DFT results

According to r²SCAN, Li1 S2 Sb1 in P2/c has a volumetric mass density of 3.61 g/cm^3 and a cohesive energy of 3.24 eV/atom. At the PBEsol, from the optical spectrum level, In3 Sr1 in Pm-3m (wavelength: 532, thickness: 10) shows a Drude plasma frequency of 6.70 eV. At the r2SCAN+rVV10 level, Ba1 Si6 in C2/m shows a heat of formation of -0.13 eV/atom. At the r²SCAN level, ZnIn₂Se₄ (zinc indium selenide) in Amm2 shows a magnetization M of 0.00 Bohr magnetons per atom. According to r²SCAN, beta-cadmium orthotellurate has a r2SCAN electronic dielectric constant of 4.14. At the r²SCAN level, NiCu6H2 in R-3m shows a r2SCAN resistivity of a square wire of width 8 nm at 300 K of 9.3 μΩ·cm. At the r²SCAN level, As2 Cu2 Li1 Pm1 in P-3m1 (remark: 4f levels left out) shows a two-signed thermoelectric power at T = 300 K of 0 μV/K, a complexity factor Nv*K* at an electron doping level of 10²⁰ cm⁻³ and T = 300 K of 3.4, a p-type Fermi surface complexity factor Nv*K* at 10²⁰ cm⁻³ and 300 K of 2.6 and a Seebeck coefficient at zero doping and T = 300 K supported by both carrier scattering models of -5 μV/K. According to r²SCAN, Al3 C4 Sc1 Ti1 in P6₃mc has a mean atomic volume of 11.3 A^3/atom. At the r2SCAN+rVV10 level, Ag2MgSnS4 in P2/m shows a volumetric mass density of 5.32 g/cm^3, an energy above the convex hull of competing phases of 32 meV atom⁻¹, a cohesive energy of 3.63 eV/atom and a total density of states (TDOS) at EF of 0.12 per eV per atom. At the r²SCAN level, As4 Ba1 Cu4 Ra1 in P4/nmm shows a magnetization M of 0.00 Bohr magnetons per atom. At the r²SCAN level, Cd1 Cs2 Se4 Ti1 in Imm2 shows a volumetric mass density of 4.19 g/cm^3, an energy above the convex hull of competing phases of 14 meV atom⁻¹ and a cohesive energy of 3.48 eV/atom. At the HSE06 with spin-orbit coupling level, rhombohedral perovskite cesium germanium iodide shows a HSE06 Rashba coefficient αR at the VBM of 0.10 eV Å, a HSE06 overall share of conduction-band-edge spins along a single axis of 50 %, a difference between the minimum direct gap and the fundamental gap (HSE06+SOC) of 0.01 eV, an overall uniaxial spin fraction at the valence band maximum in HSE06 of 50 % and a valley splitting energy at the top of the valence band with the HSE06 hybrid functional of 0.000 meV.